compound  symmetry  case  functional  result
Nb₅W₄  P-3m1, #164  (01-13) surface  the study of adsorption in HSE06+D4 (starting from r²SCAN's structures)  N adsorption energy (HSE06+D4) -3.24 eV; O adsorption energy (HSE06+D4) -2.53 eV; HSE06-D4 adsorption energy of N relative to that of O -0.709 eV
MgZr2Ga2  P4/mbm  (001) surface  the study of adsorption in HSE06+D4 (starting from r²SCAN's structures)  N adsorption energy (HSE06+D4) -3.88 eV
Zr₄ZnGa₃  Pmm2, #25  (001) surface  the study of adsorption in HSE06+D4 (starting from r²SCAN's structures)  N adsorption energy (HSE06+D4) -2.09 eV
W4Mo5  I4/mmm  (110) surface  the study of adsorption in HSE06+D4 (starting from r²SCAN's structures)  N adsorption energy (HSE06+D4) -2.41 eV; O adsorption energy (HSE06+D4) -1.83 eV; HSE06-D4 adsorption energy of N relative to that of O -0.574 eV